1. Cs2TlGaH4 (Amm2): r²SCAN E_f -0.20 eV per atom
2. Gd2OsO7 (Cmcm): r²SCAN E_f -2.36 eV per atom
3. Li5CuO3 (P2/m): r²SCANh E_f -1.70 eV per atom
4. LiLuTeSe (R3m): HSE E_f -1.63 eV per atom